Calculated properties

compound & symmetry & functional & result \\
\hline
SrCu2GaSi & Imm2 & r²SCAN & average QTAIM charge of Sr 1.36 e; average QTAIM charge of Cu -0.36 e; average QTAIM charge of Ga -0.03 e; average QTAIM charge of Si -0.61 e \\
LaAlF₆ & No. 166 & r²SCAN & 5d-projected electron count per La site in the occupied bands 0.8; centroid of the occupied La 5d PDOS (E_VBM = 0) -2.97 eV; 4f-projected electron count per La site in the occupied bands 0.2; centroid of the occupied La 4f PDOS (E_VBM = 0) -2.22 eV; 3p-projected electron count per Al site in the occupied bands 0.5; centroid of the occupied Al 3p PDOS (E_VBM = 0) -3.50 eV \\